1. stannite copper cadmium tin selenide: LDA calculated maximum gap around the Fermi energy 0.376 eV, calculated energy gap between occupied and unoccupied states 0.000 eV; vs expt.: band gap 0.9 eV
2. cubic antiperovskite Na₃OCl, neutral vacancy on the sodium sublattice, 35-atom cell: PBEsol calculated maximum gap around the Fermi energy 2.193 eV, calculated energy gap between occupied and unoccupied states 0.000 eV
3. CrMoB₄ (Immm, #71): rSCAN mean density of states in a window of roughly ±0.4 eV centred on EF 0.401 states/eV per atom, spin polarization P close to the Fermi level 26.83 %, maximum atom-resolved spin moment 2.359 μ_B
4. OsRhAl2 (Fm-3m): r2SCAN+SOC (remark: doubtful: it includes the strain energy of another functional's geometry) ΔEf -0.82 eV atom⁻¹
5. Li2BaGa2 (I4/mmm), (100) surface, 9.9 Å film: rSCAN mean density of states in a window of roughly ±0.2 eV centred on EF 0.406 states/eV per atom
6. WN (tungsten mononitride) (P6₃mc, #186): r2SCAN mean density of states in a window of roughly ±0.4 eV centred on EF 0.629 states/eV per atom
7. TiPtSi₂ (Pmc2₁, #26): optB86b-vdW mean density of states in a window of roughly ±0.2 eV centred on EF 0.603 states/eV per atom
8. CsLiCrO4 (F-43m), (110) surface, 14.5 Å film: PBE0 (remark: doubtful) CBM depth below vacuum 3.41 eV